Simulation summary

diamond cubic Si (space group Fd-3m), As on Si's site next to interstitial F, charge +1, spin 1/2, about Cs symmetry, nucleus: Si with 4 Si at 2.35 to 2.36 Å, 4.4 Å from the atom with the most spin | r²SCAN on HSE06 geometries (remark: this charge is never the stable one; probably depends on the cell's size; the isotropic part lacks core polarization) | ²⁹Si isotropic hyperfine coupling constant -24.0 MHz | b(²⁹Si) (A∥ = a + 2b) -0.22 MHz
β-silicon nitride, P_N, charge -1, spin 1/2, on the N site with 3 Si at a mean 1.74 Å, about C1 symmetry, nucleus: Si with 4 N at 1.72 to 1.80 Å and 1 Si at 2.45 Å, 2.45 Å from the atom with the most spin | PBEsol on HSE06 geometries (remark: this charge is never the stable one; the isotropic part lacks core polarization) | ²⁹Si isotropic hyperfine coupling constant -40.1 MHz | b(²⁹Si) (A∥ = a + 2b) -16.6 MHz
sinoite (disilicon dinitride oxide), V_Si-O_N, charge 0, spin 1/2, about C1 symmetry, nucleus: Si with 1 O at 1.62 Å and 3 N at 1.70 to 1.89 Å, 3.08 Å from the atom with the most spin | PBEsol on HSE06 geometries (remark: the isotropic part lacks core polarization) | ²⁹Si isotropic hyperfine coupling constant -30.3 MHz | b(²⁹Si) (A∥ = a + 2b) -3.41 MHz
4H-silicon carbide, O_i-B_C, 4H polytype, charge +2, spin 1/2, on the quasi-cubic site of C, about Cs symmetry, nucleus: Si with 4 C at 1.85 to 1.89 Å, 4.46 Å from the atom with the most spin, mean of 2 alike | PBEsol on HSE06 geometries (remark: the isotropic part lacks core polarization) | ²⁹Si isotropic hyperfine coupling constant -5.84 MHz | b(²⁹Si) (A∥ = a + 2b) -2.11 MHz